{"compound": "silicon (Si)", "system": "substitutional gallium dopant complexed with a substitutional tin dopant, charge 0, spin 1/2, about C3v symmetry, nucleus: Si with 4 Si at 2.35 to 2.36 Å, 5.97 Å from the atom with the most spin, mean of 3 alike", "method": "HSE", "remark": "probably depends on the cell's size; the isotropic part lacks core polarization", "²⁹Si isotropic hyperfine coupling constant [MHz]": -8.16, "axial component b of the ²⁹Si hyperfine tensor (A∥ = a + 2b) [MHz]": -4.57}